Computed values

AcCdIn [No. 12] / the bands' velocities (r2SCAN, with PBEsol's spin-orbit correction) / plasma energy in r2SCAN: 2.68 eV